First-principles data

Task: estimate the PBEsol ΔSCF on r2SCAN+rVV10 geometries result for an F atom (bonded to C; one of 2 alike) of intact adsorbed CF3COOH on bare α-Al2O3(0001) (coverage 0.73 per nm²) (remark: its lab check passed, but had no case like this; at best metastable, as a reacted form is lower; a bond of the surface opens).
Answer: F 1s core-level binding energy (CLBE, from the surface's pre-adsorption vacuum level, aligned to one measured peak) 693.70 eV